Crystal	Space group	System	Functional	Substitution energy [eV]
Rb<sub>2</sub>TlInI<sub>4</sub>	P2/m, monoclinic	iodine-site selenium (next to 2 In, 3 Rb and 1 Tl), 1-in-16 replacement	PBEsol	1.62